Simulation summary

Compound; Symmetry; Method; Result
rhombohedral KNaSc₂Te₄; R3̄m, no. 166; HSE06; computed band-gap energy 1.49 eV
tetragonal Ba₂ThHfO₆; I4/m, no. 87; r²SCAN; enthalpy of formation -3.63 eV/atom